Simulation summary

With DFT (PBEsol), we obtain for Ag2 Au1 F6 Ga1 [C2/m] a VRH shear modulus G of 18.64 GPa, an E_Hill of 50.33 GPa, a Poisson's ratio νH in the Hill approximation of 0.350, a longitudinal sound velocity vl (polycrystalline) of 3.370 km s⁻¹, a speed of sound (shear waves, polycrystal) of 1.620 km s⁻¹ and a Debye temperature from elastic constants of 225.3 K.